Calculated properties

Ti<sub>2</sub>AlN (P6<sub>3</sub>/mmc, hexagonal); r2SCAN; formation energy -1.30 eV per atom
palladium diphosphide (C2/c, monoclinic); r2SCAN+rVV10//rev-vdW-DF2 (remark: not checked against measurements; counts from a falsely ferromagnetic state of an element); formation energy (from solid Pd and black phosphorus) -0.49 eV per atom
MoSi2-type Ti<sub>2</sub>Zn; rev-vdW-DF2 (remark: not checked against measurements); formation energy -0.16 eV per atom
Hf<sub>2</sub>P (Pnnm, orthorhombic); optB88-vdW//rev-vdW-DF2 (remark: not checked against measurements); formation energy (from solid Hf and black phosphorus) -0.99 eV per atom